According to transition-state theory on optB88-vdW//r2SCAN+rVV10, HfCl4 adsorbed on a full inhibitor layer of 1,3-diisopropylimidazol-2-ylidene (bound by IiPr → C9H15N2* + ½ H2; 1.9 per nm²) on bare Ru(0001) slab (1.57 nm² cell) (remark: not checked against measurements; with estimated vibrations) has an activation energy of non-dissociative desorption at 250 °C (Arrhenius) of 0.49 eV, a base-10 logarithm of the rate constant for desorption of the intact molecule in s⁻¹ at 150 °C of 10.6, a base-10 logarithm of the rate constant for desorption of the intact molecule in s⁻¹ at 250 °C of 11.7 and a base-10 logarithm of the rate constant for desorption of the intact molecule in s⁻¹ at 350 °C of 12.5.
According to rev-vdW-DF2//r2SCAN+rVV10, the reaction Ru(C6H6)(chd·H)* + H2 → RuH(C6H6)* + chd·H2 on amorphous HfO2 carrying chemisorbed O-Ru(C6H6)(chd·H)* (from Ru(C6H6)(chd) + O-H*, H added to chd), 6.7 OH per nm² (1.19 nm² cell) (remark: not checked against measurements; one patch of a glass that a learned potential made) has an annealed-surface reaction energy, separated reactants to separated products of -0.12 eV.
According to transition-state theory on optB88-vdW//r2SCAN+rVV10, the reaction Mo(NtBu)2(NMe2)* + H2 → MoH(NtBu)(NHtBu)(NMe2)* (with further changes of bonds) on a-TiO2 (4.1 OH/nm²) after the reaction O-H* + Mo(NtBu)2(NMe2)2 → O-Mo(NtBu)2(NMe2)* + HNMe2 (1.46 nm² cell, gas at 10 Pa) (remark: not checked against measurements; one patch of a glass that a learned potential made; other bonds change too; the precursor's own reaction is doubtful; with estimated vibrations) has a common logarithm of the forward reaction rate coefficient (per second, from the adsorbed state) at 250 °C of 5.4.
According to HSE06-D3(BJ)//r2SCAN+rVV10, the reaction [C4H12NSi]* + Ru(tmm)(CO)3 → [C4H12NSi]Ru(tmm)(CO)2* + CO (Ru(tmm)(CO)3 = tricarbonyl(trimethylenemethane)ruthenium) at a full inhibitor layer of bis(dimethylamino)dimethylsilane (bound by SiMe2(NMe2)2 + H* → SiC4H12N* + C2H7N; 2.0 per nm²), less one molecule per cell, on amorphous MoO3 with 4.1 OH per nm² (a model of molybdenum's native oxide) (1.46 nm² cell) (remark: not checked against measurements; from a constrained structure, not a true saddle; its electronic state is in doubt; one patch of a glass that a learned potential made) has an energy of the transition state with respect to the separated reactants of 0.78 eV and an activation barrier from the adsorbed state of 1.75 eV.
At the transition-state theory on optB88-vdW//r2SCAN+rVV10 level, the reaction [C5H7O2]* + Ru(C6H6)(chd) → [C5H7O2]Ru(C6H6)* + chd (Ru(C6H6)(chd) = (benzene)(1,3-cyclohexadiene)ruthenium) at a full inhibitor layer of acetylacetone (enol) (bound by Hacac + NH2* → C5H7O2* + NH3; 3.4 per nm²) on amorphous Si3N4 with 4.3 NH2 and 4.3 NH per nm² (1.16 nm² cell, gas at 10 Pa) (remark: not checked against measurements; from a constrained structure, not a true saddle; its edge-sharing tetrahedra may be unusually reactive; one patch of a glass that a learned potential made; the products lie above the transition state; the slab has a lower form; with estimated vibrations) shows a lg(r_net / s⁻¹) per site, competing pathways excluded, T = 150 °C of -26.1, a lg(r_net / s⁻¹) per site, competing pathways excluded, T = 250 °C of -20.4 and a lg(r_net / s⁻¹) per site, competing pathways excluded, T = 350 °C of -16.6.
At the r2SCAN+rVV10 level, the reaction [C4H9S]* + Ru(EtCp)2 → EtCp* + [C4H9S]Ru(EtCp) (Ru(EtCp)2 = bis(ethylcyclopentadienyl)ruthenium) at a full inhibitor layer of butanethiol (bound by BuSH → C4H9S* + H*; 0.7 per nm²) on dehydrated a-SiO2 (1.4 free OH nm⁻², strained and exposed Si) (1.45 nm² cell) (remark: not checked against measurements; from a constrained structure, not a true saddle; one patch of a glass that a learned potential made; the slab has a lower form) shows an energy of the transition state with respect to the separated reactants of 2.16 eV and an activation barrier from the adsorbed state of 3.14 eV.
At the transition-state theory on optB88-vdW//r2SCAN+rVV10 level, Mo(CO)6 adsorbed on a full inhibitor layer of diethyl sulfide (bound by Et2S → C2H5S* + C2H5*; 2.2 per nm²), less one molecule per cell, on pristine TiN(100) (1.78 nm² cell, gas at 10 Pa) (remark: not checked against measurements; the inhibitors move aside, over an unknown barrier; with estimated vibrations) shows a log10 of the equilibrium fractional coverage by the intact molecule at 250 °C, ignoring reactions of -4.6.
According to r2SCAN+rVV10, the reaction O-H* + MoO2Cl2 → O-MoO2Cl* + HCl at a full inhibitor layer of acetylacetone (enol) (bound by Hacac + OH* → C5H7O2* + H2O; 2.8 per nm²), less one molecule per cell, on wurtzite CoO(0001) with 5.7 bridging OH per nm² (a model of native cobalt oxide) (1.40 nm² cell) (remark: not checked against measurements; other bonds change too) has a reaction energy before product desorption, relative to the separated reactants of -2.95 eV and an overall reaction energy, separated reactants to separated products of -2.42 eV.
At the transition-state theory on optB88-vdW//r2SCAN+rVV10 (no better than guessing on published processes) level, the initial uptake of bis(acetylacetonato)dicarbonylruthenium with no inhibitor on pristine TiN(100) against an amorphous SiO2 surface carrying 4.1 OH groups per nm² (precursor at 10 Pa) (remark: r2SCAN+rVV10 missed its lab check on sticking probabilities; first steps on ideal surfaces, not a film's selectivity; one patch of a glass that a learned potential made; the slab has a lower form; this approach missed its lab check on selectivity; uptake on SiO2 is rough; uptake on TiN(100) may be too high) shows a log10(rate on TiN(100) / rate on SiO2) at 250 °C of 9.8 and a log10(rate on TiN(100) / rate on SiO2) at 350 °C of 8.8.
According to transition-state theory on r2SCAN+rVV10, the reaction C4H7O* + H2O → C4H8O + OH* at a full inhibitor layer of butanoic acid (bound by nPrCOOH → C4H7O* + O* + ½ H2; 4.0 per nm²) on bare W(110) slab (1.48 nm² cell, gas at 10 Pa) (remark: this method missed its lab check on layers' densities and losses) has a log10(k_des/s⁻¹) of the gaseous product at 250 °C of -0.2 and a log10 of the reactive uptake coefficient at 250 °C of -6.7.
According to transition-state theory on r2SCAN+rVV10, the reaction C4H9S* → C4H8 + S* + H* at a full inhibitor layer of butanethiol (bound by BuSH → C4H9S* + ½ H2; 5.0 per nm²) on Mo(110) with a (2×1) array of threefold-coordinated O adatoms at a coverage of 0.5 ML (1.82 nm² cell) (remark: this method missed its lab check on layers' densities and losses; with estimated vibrations) has a log10(k_des/s⁻¹) of the gaseous product at 250 °C of 10.7.
According to transition-state theory on optB88-vdW//r2SCAN+rVV10, the reaction Mo(CO)6 → Mo(CO)5* + CO* on clean CoSi2(111) surface with Si-Co-Si trilayer termination (1.10 nm² cell, gas at 10 Pa) (remark: r2SCAN+rVV10 missed its lab check on sticking probabilities; a higher saddle may lie on the way; a lower, reacted state exists; other bonds change too) has a log10(k_−1/s⁻¹) for the reverse step at 250 °C of 3.1.